{"compound": "ordered HgGeP0.5As1.5", "space_group": "C2, No. 5", "system": "C2 order with 42% unlike pairs", "method": "DFT (r2SCAN)", "atomic volume [A^3/atom]": 24.7}
{"compound": "YScAu2Cd2", "space_group": "P4/mmm, No. 123", "method": "SevenNet-0 (machine-learned potential)", "atomic volume [A^3/atom]": 21.6}